Formula & Space group & Theory & Mean bond length at the Pd site for 5-fold coordination [Å] \\
\hline
Ca2Mg4Pd3Pt & Amm2 & r2SCAN & 2.659 \\